rhombohedral CaPbTl2Se2Br2 [No. 160], 1/1 superlattice | r²SCAN+rVV10 | enthalpy of formation: -1.3 eV atom⁻¹